Computed values

formula & symmetry & system & functional & result \\
\hline
Sc2HfZn & P4/mmm & - & PBEsol & D(E) averaged from about 0.2 eV below to about 0.2 eV above EF 1.028 states/eV per atom; avg. Fermi velocity vF 2.186 10⁵ m/s; Voigt–Reuss–Hill shear modulus 43.55 GPa; E_VRH 110.6 GPa; single-crystal elastic constant C11 129.8 GPa; single-crystal elastic constant C12 47.69 GPa \\
cubic intermetallic TaHfWMo & F-43m & on the lattice of TaNbWMo & PBEsol & D(E) averaged from about 0.2 eV below to about 0.2 eV above EF 1.055 states/eV per atom; avg. Fermi velocity vF 5.907 10⁵ m/s \\
TiNbGe & Ima2 & - & r2SCAN & D(E) averaged from about 0.2 eV below to about 0.2 eV above EF 0.586 states/eV per atom; unscreened plasma energy averaged over polarisation directions 3.635 eV; orientation-averaged ρλ product 14.42 10⁻¹⁶ Ω m² \\
trigonal magnesium aluminum germanide (MgAl2Ge2) & P-3m1 & - & r2SCAN & D(E) averaged from about 0.2 eV below to about 0.2 eV above EF 0.090 states/eV per atom \\